Simulation summary

(001)-oriented K2Ag2GeSe4 surface (Fddd), 10.7 Å thick film by r²SCAN -> surface energy γ 0.2 J/m2
(100)-oriented HfPtNiZn surface (I-4m2), 9.9 Å thick film by LDA (remark: doubtful: it includes the strain energy of another functional's geometry) -> surface energy γ 2.2 J/m2